[DFT-r2SCAN] ordered HfRhSb0.75As0.25 in No. 215: atomic volume = 19.9 Å³/atom
[WC] Ca2TaZrO6 in No. 146: average DOS within approximately ±0.2 eV of the Fermi level = 0.288 states/eV per atom
[DFT-r2SCAN] VMo8 in No. 139, ε_biax = +2.4% in the (001) plane: lattice parameter along the a axis = 9.618 angstrom, length of lattice vector c = 3.086 angstrom, mass per unit volume = 9.522 g cm⁻³, mean nearest-neighbor separation = 2.731 angstrom, minimum first-shell distance around V = 2.729 angstrom, distance from V to its farthest first-shell neighbor = 2.729 angstrom
[DFT-PBEsol] HfAuNi4 in No. 216: average DOS within approximately ±0.2 eV of the Fermi level = 0.632 states/eV per atom
[TPSS] ScTiPd6 in No. 123, ε_biax = +2% in the (001) plane (remark: doubtful): average DOS within approximately ±0.2 eV of the Fermi level = 0.456 states/eV per atom
[DFT-r2SCAN] ordered Cd0.75Zn0.25S in No. 166, under 4 GPa pressure: volumetric change = -4.127 %
[DFT-HSE06] Sc3P2Bi in No. 194, uniaxial [0001] strain of -4.5%, laterally clamped: calculated bandgap = 0.00 eV
[DFT-r2SCAN] Ti3N2 in R-3c, on the lattice of Zr3N2: mean nearest-neighbor separation = 2.273 angstrom, ⟨dNN⟩ (Ti site, 4-fold coordination) = 2.277 angstrom